Calculated properties

Compound, Case, Method, Remark, Result
silicon carbide, "migration of the Ga_Si–V_Si pair, 4H, charge state -2, unpaired electrons: 3", HSE06 hybrid DFT, "The lowest form has the vacancy as far from the guest as the definition allows, so they may repel, and be kept together only by the definition; At the lowest form or the saddle a carrier is only weakly bound, and spreads over much of the supercell; If the spin changes on the way, to 1 unpaired electrons, the barrier in r2SCAN could be as low as 3.64 eV; If the spin changes on the way, to 1 unpaired electrons, the barrier in HSE06 could be as low as 3.52 eV; this method missed its lab check", migration energy barrier E_m within the (0 0 1) plane 3.78 eV
Al2O3, "P migration by the interstitial mechanism, corundum, charge +5", HSE06 hybrid DFT, "r2SCAN's barrier changed by +0.91 eV from the smaller supercell to the larger, so it may not be converged in the cell's size; r2SCAN's value in the smaller cell, where this and the later corrections are taken, differs from the larger cell's by 0.93 eV; this method missed its lab check", migration energy for three-dimensional diffusion 3.70 eV